Computed values

At the optB88-vdW//rev-vdW-DF2 level, the reaction MoOCl4* → MoCl4* + O* on Mo(110) precovered with 10.7 O per nm² (1.12 nm² cell) (remark: the same calculation in rev-vdW-DF2 missed its lab check on clean surfaces' barriers; the layer rearranges into a higher form than its reference, and a lower one may exist; a pose with a barely broken bond is lower; an adsorbed state may be short-lived; it may split as it lands; the layer has a lower arrangement that the search missed; the barrier may be far too high, as the path may not begin at the reactant's lowest pose) shows an activation energy from the adsorbed reactant of 0.93 eV.
At the r²SCAN+rVV10//rev-vdW-DF2 level, the reaction HCOOH* → HCOO* + H* on Rh(111) precovered with 9.9 CO per nm² (1.01 nm² cell) (remark: the same calculation in rev-vdW-DF2 missed its lab check on clean surfaces' barriers; the barrier may be too high, as the path starts above the reactants' lowest state; the slab's lower magnetic state isn't used) shows an activation energy from the adsorbed reactant of 1.01 eV and an ETS − E(separately adsorbed products) of 0.87 eV.
According to optB88-vdW//rev-vdW-DF2, PO* → O* + P* on Ru(0001) (remark: the same calculation in rev-vdW-DF2 missed its lab check) has an activation energy from the adsorbed reactant of 0.77 eV.